formula & symmetry & theory & remark & hole effective mass mh* harmonically averaged over directions [mₑ] & measured \\
\hline
titanium dioxide (TiO2) & P3221 & r²SCAN & doubtful & 1.714 & TiO2 (anatase, I41/amd): hole mass 0.8 m_e (298 K) \\